DFT results

Within r2SCAN+rVV10, one CH4 molecule in amorphous SiO2 (at one cell's bottleneck, in a ring of 9 Si and 9 O atoms, centred 2.05 Å from the nearest atom of the undisturbed glass, closest contact H to O 1.96 Å) (remark: not checked against measurements; a learned potential made the glass) is found to have a barrier to permeation (highest point of the easiest path through the glass, relative to the free gas) of 1.51 eV, a barrier to diffusion (highest point of the easiest path through the glass, relative to the lowest site) of 1.89 eV and a zero-point correction to the barrier to permeation of 0.13 eV.
Within PBE0-D3(BJ) on r2SCAN+rVV10 geometries, one CO2 molecule in CH2-bridged OSG (SiCOH) with CH2 at 25% of the bridging sites (modeled as Si32C16O48H32) (at the bottleneck of one cell, ring of 8 Si, 2 C and 6 O atoms, centered 1.58 Å from the nearest atom of the unperturbed glass, shortest contact O–H 2.32 Å) (remark: not checked against measurements; the glass is a bond-switching model) is found to have a barrier to permeation (highest point of the easiest path through the glass, relative to the free gas) of 0.45 eV and a barrier to diffusion (highest point of the easiest path through the glass, relative to the lowest site) of 0.85 eV.
Within r2SCAN+rVV10, one N2 molecule in non-crystalline SiCN hydrogenated to 39 at.% H (cell formula Si36N22C28H54) (remark: not checked against measurements; the glass is a bond-switching model; in some cells the top is approximate, as no saddle converged, or a lower path may be missing) is found to have a barrier to permeation (highest point of the easiest path through the glass, relative to the free gas, median over 5 cells) of 0.48 eV, a barrier to permeation with zero-point energy (highest point of the easiest path through the glass, relative to the free gas, median over 5 cells) of 0.52 eV, a barrier to diffusion (highest point of the easiest path through the glass, relative to the lowest site, median over 5 cells) of 0.65 eV and a barrier to diffusion with zero-point energy (highest point of the easiest path through the glass, relative to the lowest site, median over 5 cells) of 0.67 eV.
Within r2SCAN on r2SCAN+rVV10 geometries, one triplet O2 molecule in amorphous HfSiO4 (at one cell's bottleneck, in a ring of 4 Hf, 2 Si and 6 O atoms, centred 1.99 Å from the nearest atom of the undisturbed glass, closest contact O to O 2.45 Å) (remark: not checked against measurements; a learned potential made the glass; the search can miss sites where the gas takes an electron or reacts) is found to have a barrier to permeation (highest point of the easiest path through the glass, relative to the free gas) of 1.21 eV and a barrier to diffusion (highest point of the easiest path through the glass, relative to the lowest site) of 1.36 eV.
Within PBE0-D3(BJ) on r2SCAN+rVV10 geometries, one N2 molecule in BPSG with an atomic ratio B:P:Si = 3:2:14 (modeled as Si28B6P4O75) (bottleneck in one amorphous cell, ringed by 5 Si, 2 B and 7 O atoms, centred 1.97 Å from the closest atom of the unperturbed matrix, shortest contact d(N–B) = 2.59 Å) (remark: not checked against measurements; the glass is a bond-switching model) is found to have a barrier to permeation (highest point of the easiest path through the glass, relative to the free gas) of 1.17 eV and a barrier to diffusion (highest point of the easiest path through the glass, relative to the lowest site) of 1.34 eV.
Within PBE0-D3(BJ) on r2SCAN+rVV10 geometries, one Ar atom in amorphous Nb2O5 (at one cell's bottleneck, in a ring of 5 Nb and 5 O atoms, centred 1.91 Å from the nearest atom of the undisturbed glass, closest contact Ar to O 2.48 Å) (remark: not checked against measurements; a learned potential made the glass; bonds of the glass change) is found to have a barrier to permeation (highest point of the easiest path through the glass, relative to the free gas) of 3.06 eV and a barrier to diffusion (highest point of the easiest path through the glass, relative to the lowest site) of 2.93 eV.
Within PBE0-D3(BJ) on r2SCAN+rVV10 geometries, one H2 molecule in amorphous Si2N2O (at one cell's bottleneck, in a ring of 5 Si, 3 N and 2 O atoms, centred 1.5 Å from the nearest atom of the undisturbed glass, closest contact H to O 1.89 Å) (remark: not checked against measurements; a learned potential made the glass) is found to have a barrier to permeation (highest point of the easiest path through the glass, relative to the free gas) of 1.80 eV and a barrier to diffusion (highest point of the easiest path through the glass, relative to the lowest site) of 1.92 eV.
One H2 molecule in borosilicate glass (BSG) with 4 B atoms per 15 Si atoms (Si30B8O72 cell) (diffusion bottleneck of a single cell, in an Si7O7 ring, centered 2.06 Å from the closest atom of the guest-free glass, closest contact d(H–O) = 2.16 Å) was studied in rev-vdW-DF2 on r2SCAN+rVV10 geometries (remark: not checked against measurements; the glass is a bond-switching model), where its barrier to permeation (highest point of the easiest path through the glass, relative to the free gas) equals 0.32 eV and its barrier to diffusion (highest point of the easiest path through the glass, relative to the lowest site) equals 0.46 eV.